Simulation summary

Q: What does r²SCAN+rVV10 give for a random alloy of Hf0.37Zr0.63Se2 in P-3m1?
A: The E_f is -1.56 eV per atom.

Task: estimate the r²SCAN result for the (1 0 0) surface of AgCu₄Zr in F4̄3m (terminated by half a layer of Ag over 2 Cu).
Answer: Ag surface-atom displacement along the outward normal, referenced to the slab center -0.22 Å

Q: What does HSE06 give for the antimony–phosphorus complex (Sb_Si–P_Si) in zinc blende Si₀.₅Ge₀.₅ (an ordered alloy)?
A: The spin magnetic moment in the +2 charge state is 0 μB and the spin magnetic moment in the +1 charge state is 1 μB.

Task: estimate the r²SCAN+rVV10 with HSE06 band edges result for Si on Al's site in Ba2CaAl2P4 in C2/m.
Answer: trap level E_t − E_v (+/0) 1.00 eV and trap depth E_c − E_t (+/0) 0.02 eV

Q: What does PBE0 give for the fluorine–oxygen complex (Fᵢ–O_F) in CaF₂ in Fm3̄m (remark: O_F–F_i(-2) is lower with its parts further apart)?
A: The trap level E_t − E_v (−/2−) is 5.23 eV.

Task: estimate the r²SCAN with HSE06 band edges result for a chromium dopant on a germanium site in AgGeSiP₃ in Cm (in the growth that favours it most) (remark: further charges may be stable).
Answer: E_form (E_F at midgap) 0.87 eV

Task: estimate the r²SCAN result for the (0 1 0) surface of SbO₅S in P1̄ (terminated by O over S and O).
Answer: O surface-atom displacement along the outward normal, referenced to the slab center -0.26 Å

Q: What does r²SCAN with HSE06 band edges give for a vacancy on the titanium sublattice in TiGeO₄ in P2₁/c?
A: The luminescence band width at 300 K for capture of an electron by the defect with charge -3 is 0.61 eV.

Task: estimate the r²SCAN result for the (101̄1) surface of RuRh₂Ba₃O₉ in R3m (terminated by Ba over O, 2 O and Rh).
Answer: work function φ 3.89 eV

Task: estimate the r²SCAN with HSE06 band edges result for a gallium-on-tin antisite defect in SnGaBaH in P3m1.
Answer: zero-phonon transition energy for electron capture by the q = 0 defect 0.54 eV, reorganization energy for electron capture by the q = 0 defect 0.28 eV, mean phonon energy ħω for electron capture at q = 0 57 meV and classical CC-diagram barrier to nonradiative electron trapping by a defect of charge 0 0.06 eV

Task: estimate the r²SCAN+rVV10 result for PuCs₂As₂O₆ in C2/m.
Answer: size of the spin moment per plutonium atom with spin-orbit interaction included 3.41 μB

Task: estimate the HSE06 result for the (2 0 1̄) surface of X2-Er₂SiO₅ (terminated by O over O, from the bulk band edges) (remark: 4f levels left out).
Answer: ionization potential (IP) 7.53 eV

Q: What does r²SCAN give for the (2 0 1̄) surface of Ti₅KSe₈ in C2/m (terminated by half a layer of K over Se)?
A: The work function φ is 3.38 eV.

Q: What does HSE06 give for Ti₂PS₁₀ in P2₁2₁2?
A: The computed bandgap in the monolayer limit is 1.75 eV.

Task: estimate the HSE06 result for an aluminum self-interstitial in zinc blende AlN (remark: further charges may be stable).
Answer: trap level E_t − E_v (3+/2+) 3.55 eV, trap depth E_c − E_t (3+/2+) 1.00 eV, trap level E_t − E_v (2+/+) 4.08 eV, trap depth E_c − E_t (2+/+) 0.47 eV, trap level E_t − E_v (+/0) 4.48 eV and trap depth E_c − E_t (+/0) 0.08 eV

Task: estimate the HSE06 result for interstitial H in BiScS3 in P21/m.
Answer: trap level E_t − E_v (+/−) 1.58 eV and trap depth E_c − E_t (+/−) 0.23 eV